{"compound": "cubic In2O3", "system": "zirconium-for-indium substitution (Zr_In), C2-symmetric In site, charge +1", "method": "r2SCAN", "on-site force constant of Zr along the softest direction [eV/Å²]": 20.8, "intermediate principal value of the onsite force-constant tensor Φii of the zirconium atom [eV/Å²]": 22.5, "on-site force constant of Zr along the stiffest direction [eV/Å²]": 22.7}
{"compound": "4H-SiC", "space_group": "P63mc", "system": "B on C's site next to interstitial H, 4H polytype, charge 0, on the C site with 4 Si at 1.89 Å, atom: B with 1 H at 1.18 Å and 4 Si at 1.94 to 2.03 Å, part of the defect", "method": "r²SCAN ΔSCF", "remark": "such values missed their lab check, which had only other elements", "B 1s BE shift referenced to the boron-on-silicon defect with charge -1 [eV]": -2.03, "initial-state contribution to the B 1s core-level shift relative to substitutional B on the Si site in charge state -1 [eV]": -1.91, "core-hole screening contribution to the B 1s binding-energy shift with respect to substitutional B_Si with charge -1 [eV]": -0.12}
{"compound": "amorphous In-Zn oxide (In:Zn = 1:3)", "system": "O atom (bonded to 1 In and 3 Zn; 2.80 Å from the defect) at interstitial H (charge -1; as H on metal; nearest metals In at 2.0 Å, In at 2.1 Å, Zn at 2.4 Å, Zn at 2.6 Å and Zn at 2.7 Å)", "method": "LAK on r²SCAN geometries", "remark": "such values missed their lab check; a learned potential made the glass; usually not the lowest form at this charge", "¹⁷O QCC (C_Q) [MHz]": -0.89}
{"compound": "AsGa", "system": "carbon interstitial defect (C_i), with the pure elements as reservoirs", "method": "HSE06", "remark": "a lower state may be missing; not checked against measurements", "formation energy with the Fermi level at midgap [eV]": 5.12, "ground-state defect charge for EF − EV = Eg/2 [e]": 0.00, "E_form at the VBM (q = +1) [eV]": 4.57, "E_form at the VBM (q = 0) [eV]": 5.12, "E_form at the VBM (q = -1) [eV]": 6.17}